First-principles data

As measured, RbAuBr4 (phase not stated) has a density of 4.92 g/cm³ (pycnometry). At the HSE06+D3 level, RbAuBr4 (rubidium tetrabromoaurate) [P2_1/c, No. 14] shows a computed E_g^dir of 2.59 eV, a computed band gap with SOC of 2.46 eV, a ρ of 5.20 g cm⁻³ and an E_compound − E_competing phases of -30 meV/atom.